DFT results

When Y3Te4 in C2/m is calculated with r²SCAN+rVV10, the nearest neighbours (Y–Te) is 3.02 Å. When ScCoPtAl in F-43m is calculated with r2SCAN, the reflectance (450 nm) is 42 %, the reflectance (550 nm) is 46 %, the reflectance (633 nm) is 48 % and the reflectance (650 nm) is 50 %. We ran r²SCAN+rVV10 on Te3SeO8 in P-1 and found that its electron mass (at 37° from the normal to the bc plane) is 0.72 m_e, its electron mass (at 32° from a) is 1.7 m_e and its electron mass (at 11° from the normal to the ab plane) is 4.4 m_e. When TaVRh2 in P4/mmm is calculated with r2SCAN, the states at the Fermi level is 0.67 per eV per atom. We ran r2SCAN on Sc5Zr2 in C2/c and found that its states at the Fermi level per eV per atom of its element (Sc 3d) is 0.77 and its states at the Fermi level per eV per atom of its element (Zr 4d) is 0.92. We ran r²SCAN+rVV10 on La3Mg2Bi6 in C2/m and found that its nearest neighbours (Mg–Bi) is 2.87 Å, its nearest neighbours (Bi–Bi) is 3.21 Å and its nearest neighbours (La–Bi) is 3.36 Å. We ran r²SCAN+rVV10 on K4TlBr5 in I4/m and found that its mean Bader basin volume (K) is 21.9 Å³, its mean Bader basin volume (Tl) is 33.3 Å³ and its mean Bader basin volume (Br) is 46.2 Å³. We ran r²SCAN+rVV10 on C15H12ClNO2 in C2 and found that its mean electron effective mass is 4.10 electron masses.